First-principles data

## hexagonal WSiC2 [P63mc, no. 186]
r2SCAN+SOC results
density of states within about 0.2 eV of the Fermi energy: 0.321 states/eV per atom